Calculated properties

HNEt2 adsorbed on Si(111), with one H on each top Si atom (coverage 0.87 per nm², intact) was studied in r²SCAN+rVV10, where its distortion energy of the surface on adsorption equals 0.00 eV, its adsorbate preparation energy equals 0.00 eV, its interaction energy (E_int) of the distorted fragments, adsorbate and surface equals -0.32 eV and its adsorption energy contribution from nonlocal vdW correlation equals -0.24 eV.